Calculated properties

[transition-state theory on optB88-vdW//r2SCAN+rVV10] a-Si₃N₄ slab terminated by NH₂ (4.3 nm⁻²) and NH (4.3 nm⁻²), trichloro(cyclopentadienyl)hafnium adsorbed on a full inhibitor layer of acetic acid (bound by AcOH + NH2* → C2H3O2* + NH3; 4.3 per nm²), 1.16 nm² supercell, gas pressure 10 Pa (remark: not checked against measurements; one patch of a glass that a learned potential made; the slab has a lower form; with estimated vibrations): base-10 logarithm of the equilibrium fractional coverage of the intact adsorbate at 250 °C, without reactions = -6.8
[transition-state theory on rev-vdW-DF2//r2SCAN+rVV10] a-SiO₂ with a surface OH coverage of 4.1 per nm², bis(ethylcyclopentadienyl)ruthenium adsorbed on a full inhibitor layer of CF3COOH (bound by CF3COOH + OH* → C2O2F3* + H2O; 3.4 per nm²), 1.45 nm² supercell, gas pressure 10 Pa (remark: not checked against measurements; crowded by its periodic images; one patch of a glass that a learned potential made; the slab has a lower form; with estimated vibrations): base-10 logarithm of the equilibrium fractional coverage of the intact adsorbate at 250 °C, without reactions = -9.2
[transition-state theory on r2SCAN+rVV10] clean W(110), Mo(CO)6 adsorbed on a full inhibitor layer of 1-hexyne (bound by BuCCH → C6H9* + ½ H2; 5.4 per nm²), less one molecule per cell,, 1.48 nm² supercell, gas pressure 10 Pa (remark: not checked against measurements; its electronic state is in doubt; with estimated vibrations): base-10 logarithm of the equilibrium fractional coverage of the intact adsorbate at 250 °C, without reactions = -8.7
[transition-state theory on r2SCAN+rVV10] pristine TiN(100), phenol adsorbed, 1.16 nm² supercell, gas pressure 10 Pa (remark: not checked against measurements): base-10 logarithm of the equilibrium fractional coverage of the intact adsorbate at 250 °C, without reactions = -2.9
[transition-state theory on rev-vdW-DF2//r2SCAN+rVV10] clean Ru(0001), dichlorobis(cyclopentadienyl)hafnium adsorbed on a full inhibitor layer of aniline (bound by aniline → C6H6N* + ½ H2; 1.9 per nm²), less one molecule per cell,, 1.57 nm² supercell, gas pressure 10 Pa (remark: not checked against measurements; with estimated vibrations): base-10 logarithm of the equilibrium fractional coverage of the intact adsorbate at 250 °C, without reactions = -2.1
[transition-state theory on optB88-vdW//r2SCAN+rVV10] clean Cu(111), tricarbonyl(trimethylenemethane)ruthenium adsorbed on a full inhibitor layer of pivalic acid (bound by tBuCOOH → C5H9O2* + ½ H2; 3.4 per nm²), less one molecule per cell,, 1.48 nm² supercell, gas pressure 10 Pa (remark: not checked against measurements; the inhibitors move aside, over an unknown barrier; with estimated vibrations): base-10 logarithm of the equilibrium fractional coverage of the intact adsorbate at 250 °C, without reactions = -8.5